DFT results

When Al2Sn(BO3)2F2 in I41/amd is calculated with DFT (r2SCAN), the VB1–VB2 splitting is 0.00 eV.
We ran r2SCAN+rVV10 on C$_{17}$H$_{15}$N$_3$S$_2$ in P$\bar{1}$ and found that its VB1–VB2 splitting is 0.00 eV.
When In$_4$AtBr$_3$ in Cmmm is calculated with r2SCAN+rVV10, the VB1–VB2 splitting is 0.11 eV.
When CaAl2S4 in Pnma is calculated with DFT (r2SCAN), the VB1–VB2 splitting is 0.06 eV.